1. CuAg3O2 in C2/m: DFT (PBEsol) (remark: doubtful: the cell and its end members may not have kept one structure) ΔE_mix vs. Cmcm Cu₂O and Cmcm Ag₂O -44.33 meV/atom